r2SCAN+D3(BJ) gives CSe2 (space group No. 60) a formation energy of 0.67 eV/atom. PET-OMAD-S (machine-learned potential) predicts that Ca3RhCu (space group P21/m) has a lowest optical-branch frequency at the BZ center (negative for an imaginary mode) of 59.87 cm⁻¹. LDA predicts that ZrSe2 (space group No. 166) has an elastic stiffness c33 of 40.34 GPa, an elastic stiffness c44 of 2.17 GPa and a Voigt-Reuss-Hill Poisson ratio ν_VRH of 0.322. PBE0 gives CdRb2Ge (space group No. 63) a calculated electronic band gap of 1.14 eV.